{"formula": "Lu4Al3GaC4", "sg": "Cm", "xc": "r²SCAN+SOC", "remark": "doubtful: it includes the strain energy of another functional's geometry", "mixing energy relative to LuAlC and LuGaC in the Cmcm structure [meV atom⁻¹]": -1.412}
{"formula": "monoclinic ordered LuAl0.5Ga0.5C", "sg": "Pm", "xc": "optB88-vdW", "remark": "doubtful: it includes the strain energy of another functional's geometry", "mixing energy relative to LuAlC and LuGaC in the Cmcm structure [meV atom⁻¹]": -4.212}